DFT results

DD-RSH-CAM gives Au incorporated on the Si sublattice in sinoite (Si2ON2) a distance from the Au atom to its nearest neighbour, O (charge -1) of 1.95 Å, a displacement of the Au atom from the lattice site (charge -1) of 0.49 Å, a distance from the Au atom to its nearest neighbour, O (charge -2) of 1.98 Å, a displacement of the Au atom from the lattice site (charge -2) of 0.59 Å, a distance from the Au atom to its nearest neighbour, O (charge -3) of 1.98 Å and a displacement of the Au atom from the lattice site (charge -3) of 0.89 Å. r2SCAN predicts that an Au interstitial in α-NbO2 (remark: this charge state isn't settled) has a distance from the Au atom to its nearest neighbour, O (charge +3) of 2.02 Å, a distance from the Au atom to its nearest neighbour, O (charge +2) of 2.00 Å and a distance from the Au atom to its nearest neighbour, O (charge +1) of 2.02 Å. HSE06 predicts that Au incorporated on the Ti sublattice in rutile TiO2 has a distance from the Au atom to its nearest neighbour, O (charge -3) of 2.16 Å and a displacement of the Au atom from the lattice site (charge -3) of 0.01 Å. r2SCAN gives Au incorporated on the Ga sublattice in GaInZnO4 (R3m) (remark: this charge state isn't settled) a distance from the Au atom to its nearest neighbour, O (charge 0) of 1.99 Å, a displacement of the Au atom from the lattice site (charge 0) of 0.05 Å, a distance from the Au atom to its nearest neighbour, O (charge -1) of 2.08 Å and a displacement of the Au atom from the lattice site (charge -1) of 0.10 Å. r2SCAN predicts that Au incorporated on the Ga sublattice in α-Ga2O3 has a distance from the Au atom to its nearest neighbour, O (charge +2) of 2.00 Å, a displacement of the Au atom from the lattice site (charge +2) of 0.17 Å, a distance from the Au atom to its nearest neighbour, O (charge +1) of 2.02 Å, a displacement of the Au atom from the lattice site (charge +1) of 0.10 Å, a distance from the Au atom to its nearest neighbour, O (charge 0) of 2.11 Å and a displacement of the Au atom from the lattice site (charge 0) of 0.00 Å. DD-RSH-CAM predicts that an Au interstitial in ZrO2 (Pca2_1) (remark: this charge state isn't settled) has a distance from the Au atom to its nearest neighbour, O (charge -3) of 2.44 Å. r2SCAN gives Au incorporated on the Si sublattice in quartz (SiO2) (P3_221) (remark: this charge state isn't settled) a distance from the Au atom to its nearest neighbour, O (charge 0) of 1.94 Å, a displacement of the Au atom from the lattice site (charge 0) of 0.16 Å, a distance from the Au atom to its nearest neighbour, O (charge -1) of 1.96 Å, a displacement of the Au atom from the lattice site (charge -1) of 0.12 Å, a distance from the Au atom to its nearest neighbour, O (charge -2) of 1.98 Å and a displacement of the Au atom from the lattice site (charge -2) of 0.85 Å.